formula, symmetry, system, theory, remark, substitutional energy [eV]
BrInO₄Sb₂, "P4/mmm, tetragonal", "iodine on the bromine site (I_Br), 1 out of 4", r2SCAN+D3(BJ)-ATM, -, 0.72
AsGe₂La₄, "I4̄2d, tetragonal", "aluminum on the germanium site (Al_Ge), 1 out of 8", r2SCAN+SOC, doubtful: it includes the strain energy of another functional's geometry, 1.73
PtSn₃Sr₃, "P1̄, triclinic", "aluminum on the tin site (Al_Sn) (next to 1 Pt and 1 Sn), 1 out of 12", PET-MAD-S 1.6 (machine-learned potential), -, 0.84
AlGa₃SeTe₅, "Cm, monoclinic", "nitrogen on the selenium site (N_Se), 1 out of 5", HSE, doubtful: it includes the strain energy of another functional's geometry, 3.21
Ga₅P₃Se₃, "Pm, monoclinic", "iodine on the selenium site (I_Se) (3-fold site), 1 out of 9", r2SCAN+D3(BJ), doubtful, 1.82
O₃SnTi, "P1̄, triclinic", "gallium on the titanium site (Ga_Ti), 1 out of 6", r2SCAN+rVV10, -, 4.82
Au₂CaIn, "P6₃/mmc, hexagonal", "gallium on the indium site (Ga_In), 1 out of 8", GGA-PBEsol, -, 0.09
Hf2Si, I4/mcm, "Zn substituting for Si, 1 in 8", HSE, -, 2.26
AlTaW₆, "P4/mmm, tetragonal", "germanium on the aluminum site (Ge_Al), 1 out of 4", HSE, doubtful: it includes the strain energy of another functional's geometry, 0.65
BaCu₂O₂, "I4₁/amd, tetragonal", "arsenic on the oxygen site (As_O), 1 out of 12", r²SCAN, -, 3.84
ramsdellite titanium dioxide, -, "chromium on the titanium site (Cr_Ti), 1 out of 8", r2SCAN+rVV10, -, 3.89
MgY₃Zn₄, "R3̄m, rhombohedral", "indium on the magnesium site (In_Mg), 1 out of 4", vdW-DF3-opt2, doubtful: it includes the strain energy of another functional's geometry, -0.07
AlAu₅Zn₄, "P4/mmm, tetragonal", "nickel on the zinc site (Ni_Zn) (next to 1 Al, 8 Au and 5 Zn), 1 out of 16", GGA-PBEsol, -, 0.12
Al₃Ca₂MgPt₄, "P4̄m2, tetragonal", "lithium on the magnesium site (Li_Mg), 1 out of 4", AM05, doubtful: it includes the strain energy of another functional's geometry, 0.25
In₈S₂Se₃Te₃, "Pm, monoclinic", "zinc on the indium site (Zn_In) (site 7 of 8), 1 out of 16", HSE06+D3(BJ), doubtful: it includes the strain energy of another functional's geometry, 0.76
rhombohedral antimony, -, "hafnium at a substitutional site (Hf_Sb), 1 out of 54", PET-OMat-S (machine-learned potential), -, 0.64
Cd₂S₃Se₃Zn₄, "Pmm2, orthorhombic", "tellurium on the selenium site (Te_Se) (site 2 of 3), 1 out of 6", r2SCAN+D3(BJ), -, 0.74
AuCu₆Sn₅, "P6̄m2, hexagonal", "platinum on the copper site (Pt_Cu) (site 1 of 3), 1 out of 18", r2SCAN+rVV10, doubtful, -1.28
D022 TaPd3, I4/mmm, "V substituting for Pd (site 1 of 2), 1 in 27", GGA-PBEsol, -, 1.34
MgNi₆Ti₅, "C2/m, monoclinic", "scandium on the titanium site (Sc_Ti) (site 2 of 3), 1 out of 10", rVV10, doubtful: it includes the strain energy of another functional's geometry, -0.17
Al₃AuPt₂Zr₃, "P31m, trigonal", "palladium on the platinum site (Pd_Pt), 1 out of 6", r2SCAN+rVV10, -, 0.99
tungsten tetrachloride, "C2/m, monoclinic", "bromine on the chlorine site (Br_Cl) (site 1 of 3), 1 out of 24", r²SCAN, doubtful: it includes the strain energy of another functional's geometry, 0.43
HgSe₃TeZn₃, "P3m1, trigonal", "bismuth on the tellurium site (Bi_Te), 1 out of 4", vdW-DF2, doubtful: it includes the strain energy of another functional's geometry, 0.66
FeGeSc, "I4/mmm, tetragonal", "zinc on the germanium site (Zn_Ge), 1 out of 10", GGA-PBEsol, -, 1.80
Pt₃Se₅Te₃V, "P3m1, trigonal", "sulfur on the tellurium site (S_Te) (site 2 of 3), 1 out of 9", r2SCAN+D3(BJ), -, -0.22
Nb5Si3, Fmmm, "Ti substituting for Si (10-fold site), 1 in 12", GGA-PBEsol, -, 2.96
Ca₃InRh₈, "R3m, rhombohedral", "palladium on the rhodium site (Pd_Rh) (site 2 of 4), 1 out of 32", GGA-PBEsol, -, -0.49
NbNi9Si2, P4/mmm, "Ge substituting for Si, 1 in 8", r²SCAN, -, 0.72
ordered Ta₀.₅Nb₀.₅P, "Pc, monoclinic", "silicon on the phosphorus site (Si_P) (next to 1 Nb and 5 Ta), 1 out of 16", HSE, -, 1.85
Se₄Ta₂Te₂W, "P3m1, trigonal", "arsenic on the selenium site (As_Se) (site 2 of 4), 1 out of 16", LDA, doubtful: it includes the strain energy of another functional's geometry, 1.68
ordered Mg₀.₇₅Cd₀.₂₅S, "P4̄3m, cubic", "tellurium on the sulfur site (Te_S), 1 out of 16", r2SCAN+D3(BJ), -, 1.48
AgAlO2, P63/mmc, "Pb substituting for Ag, 1 in 8", r2SCAN+rVV10, -, 0.50